formula	symmetry	functional	result
CaLu2Se4	P2/m	DFT-HSE06	computed bandgap energy 1.9 eV
BaP3	P21/c	r2SCAN+rVV10	density 3.83 g/cm3; formation energy with respect to competing phases 12 meV atom⁻¹; crystal binding energy relative to isolated atoms 4.05 eV per atom
NaLuHg2O4	Pmma	DFT-r2SCAN	formation energy with respect to competing phases 14 meV atom⁻¹
TeSe	P2	optB86b-vdW	V/N 29 Å3/atom